Computed values

DFT (r2SCAN) gives the (211) surface plane of Al2ZrMg [P4/mmm] a work function of 3.84 eV.